DFT results

When tetragonal (P42/nmc) HfO2 with La on 18.8% of the cation sites and compensating vacancies on 4.69% of the O sites (stress-free, one quasi-random Hf26La6O61 cell) is calculated with LDA (remark: not checked against measurements; the tetragonal cell is distorted, and is tetragonal only on average), the calculated band gap (counting any defect levels) is 3.83 eV.
When monoclinic (P21/c) ZrO2 with Si on 6.25% of the cation sites (clamped to the polar phase's (111) plane at +3% biaxial strain, in its own lowest orientation, one quasi-random Zr30Si2O64 cell) is calculated with HSE06 on r²SCAN+rVV10 geometries (remark: not checked against measurements), the calculated band gap (counting any defect levels) is 5.19 eV.